Simulation summary

## Si, carbon at an interstitial site next to hydrogen at an interstitial site, charge 0, C1 symmetry, local vibrational mode: the 7th highest of 7, mostly of atoms other than the defect's H and C
r²SCAN results
share of the mode's kinetic energy (on the defect's C): 0.06

## amorphous Al2O3 with 7.2×10¹⁴ OH/cm², MoCl5 adsorbed on a full inhibitor layer of ethanol (bound by EtOH + OH* → C2H5O* + H2O; 5.4 per nm²), 1.11 nm² cell
HSE06-D3(BJ)//r2SCAN+rVV10 results
remark: not checked against measurements; one patch of a glass that a learned potential made; the slab has a lower form
molecular adsorption energy (negative if bound): -0.99 eV

## 4H-SiC, zinc incorporated on the silicon sublattice, 4H polytype, hexagonal (h) Si site, neutral, 2 unpaired electrons
HSE06 (partly with r2SCAN force constants) + T-matrix results
remark: not checked against measurements; leaves out scattering by the defect's spin or reorientation; rough, as its electronic state depends on the k-points
resonant phonon-scattering frequency: 4.6 THz

## atomistic model 2 of the all-amorphous SiO2-on-InGaZnO4 stack, O atom (bonded to 1 Ga at 1.89 Å, 2 Zn at 1.91 to 2.20 Å and 1 In at 2.09 Å; 2.9 Å into the amorphous InGaZnO4 from the interface) in a stack
HSE06 ΔSCF results
remark: atoms' shifts narrowly missed their lab check; one small model of the interface
core-level O 1s binding-energy shift (relative to the mean line inside the amorphous InGaZnO4): 0.02 eV

## am-Ga2O3, O atom (bonded to 3 Ga; 2.93 Å from the defect) at interstitial H (charge +1; as a hydroxyl; nearest metals Ga at 2.3 Å, Ga at 2.6 Å, Ga at 2.7 Å, Ga at 2.8 Å and Ga at 2.9 Å)
LAK on r2SCAN geometries results
remark: such values missed their lab check; a learned potential made the glass; includes a lasting rearrangement of the glass; the sign means little, as η is near 1
quadrupole coupling C_Q of ¹⁷O: -4.83 MHz

## splitting of surface-bound RhH into adsorbed rhodium and hydrogen atoms on Rh(111)
optB88-vdW//rev-vdW-DF2 results
remark: the same calculation in rev-vdW-DF2 missed its lab check
activation barrier from the adsorbed reactant: 0.26 eV

## solid Sn(C10H22Se2)Cl4 (C10H22Se2 has SMILES CCCC[Se]CC[Se]CCCC), molecular crystal, space group C2/c, 2 formula units per primitive cell
rev-vdW-DF2 results
remark: this method missed its lab check on differences between like compounds; melting and decomposition are ignored; this method overstates metal-organics' vapor pressures, on average over tenfold; this functional's sublimation energies depend on the pseudopotentials
log10 of the vapor pressure in Pa (25 °C): -13.2
log10 of the vapor pressure in Pa (250 °C): 0.4
log10 of the vapor pressure in Pa (300 °C): 1.9
log10 of the vapor pressure in Pa (350 °C): 3.2
sublimation temperature at a vapor pressure of 1 Torr: 581 K

## dissociative ionization of gaseous SnCl4(OH2) to SnCl4⁺ + H2O + 2e⁻ by electron impact
ωB97M-V//ωB97X-D3(BJ) results
remark: not checked against measurements
thermochemical threshold energy at 0 K: 11.55 eV